First-principles data

formula & space group & system & functional & computed electronic band gap [eV] \\
\hline
As7B3Ga4 & #160 & -2% biaxial strain in the (0001) plane & GW (G0W0@r²SCAN) & 0.87 \\
Ni5Si3U & #123 & - & HSE & 0.00 \\
CoO6Pb2V & #225 & on the lattice of Pb2CoNbO6 & PBEsol+DMFT & 0.76 \\
Br6K2Pb & #87 & - & HSE & 1.80 \\